Computed values

hydroxylated (1̄11) surface of monoclinic HfO₂ (2.3 terminal OH/nm², 2.3 bridging OH/nm², 2.3 H₂O/nm²), surface O atom (bonded to 3 Hf, and to Mo of the adsorbate; 1.3 Å below the adsorbate-free surface's top heavy atom) beside intact adsorbed MoO2Cl2, at a coverage of 0.76/nm²; r²SCAN+rVV10 (remark: a bond of the surface opens); smallest bond length d(O–Hf): 2.13 Å; longest O–Hf bond length: 2.47 Å; r(O_surf–Mo_ads): 2.01 Å